According to r²SCAN+U, trigonal nickel rhenium oxide (NiReO3) (P-31c) has an average volume per atom of 10 A^3/atom.
At the r²SCANh level, tetragonal lutetium tantalum oxide (LuTaO4) (I41/a) shows a theoretical E_g of 5.8 eV.